{"formula": "alpha-GaN", "case": "Mn–Zn defect pair (Mn_Ga–Zn_Ga), charge 0, spin 3/2, about Cs symmetry, nucleus: Ga with 4 N at 1.94 to 1.95 Å, 3.22 Å from the atom with the most spin, mean of 2 alike", "xc": "PBEsol on HSE06 geometries", "e²qQ/h for ⁶⁹Ga [MHz]": 4.57, "integrated spin magnetization in the atom's Voronoi volume [electrons]": 0.017}
{"formula": "β-Ga₂O₃", "case": "S-on-O substitution (S_O), charge +3, spin 1/2, on the O site with 3 Ga at a mean 1.91 Å, about C1 symmetry, nucleus: Ga with 5 O at 1.89 to 2.03 Å and 1 S at 2.51 Å, 2.51 Å from the atom with the most spin", "xc": "r2SCAN on HSE06 geometries", "remark": "this charge is never the stable one; the sign means little, as η is near 1", "e²qQ/h for ⁶⁹Ga [MHz]": -10.0}